With HSE06-D3(BJ)//r2SCAN+rVV10, we obtain for MoO2Cl2 adsorbed on a full inhibitor layer of acetylacetone (enol) (bound by Hacac + OH* → C5H7O2* + H2O; 0.7 per nm²) on methylated a-SiO2 representing SiOCH, with surface densities of 2.8 nm⁻² for Si-CH3 and 1.4 nm⁻² for OH (cell footprint 1.45 nm²) (remark: not checked against measurements; one patch of a glass that a learned potential made; the slab may have a lower form) a molecular E_ads, negative for exothermic adsorption of -0.67 eV.